DFT results

EAM (force field) gives trigonal Al₂CuNi₂ (P3m1) a frequency of the lowest Γ-point optical mode (negative values denote imaginary frequencies) of 113.4 cm-1.
When unstrained BaTiO3 (P4mm) is measured, the electronic permittivity is 5.76 (approximate, square of visible refractive index 2.4) and the refractive index is 2.4 (average index). PBE predicts that rhombohedral BaTiO3 (R3m) (+2% uniaxial strain along [0001]) has a frequency of the lowest Γ-point optical mode (negative values denote imaginary frequencies) of 146.3 cm-1, a one-third of the trace of the high-frequency dielectric tensor of 5.338 and a long-wavelength index of refraction (isotropic average) of 2.311.
PET-OMat-S (machine-learned potential) gives cubic Pb₃Sn (Fm-3m) a frequency of the lowest Γ-point optical mode (negative values denote imaginary frequencies) of 52.21 cm-1.
PBEsol gives trigonal LuO₃Y (P3m1) a frequency of the lowest Γ-point optical mode (negative values denote imaginary frequencies) of 122.7 cm-1, a one-third of the trace of the high-frequency dielectric tensor of 4.441, a long-wavelength index of refraction (isotropic average) of 2.107 and a birefringence n_∥ − n_⊥ relative to the optic axis of -0.036.
SevenNet-l3i5 (machine-learned potential) predicts that PdPtCo2O4 (C2/m) has a frequency of the lowest Γ-point optical mode (negative values denote imaginary frequencies) of 78.33 cm-1.
SevenNet-0 (machine-learned potential) predicts that rhombohedral Ca₄HfO₆ (R-3c) has a frequency of the lowest Γ-point optical mode (negative values denote imaginary frequencies) of 85.68 cm-1.
PET-OMAD-S (machine-learned potential) gives monoclinic C₂Rh₆S₂Sc (Pm) a frequency of the lowest Γ-point optical mode (negative values denote imaginary frequencies) of 18.91 cm-1.
PBEsol gives tetragonal As₂BGa (P-4m2) a frequency of the lowest Γ-point optical mode (negative values denote imaginary frequencies) of 108.9 cm-1.